Simulation summary

[HSEsol] TlGa3Al4I16 [P2]: formation energy = -0.67 eV/atom
[r2SCAN] Hf5Zr2N2 [C2/m]: formation energy = -0.84 eV/atom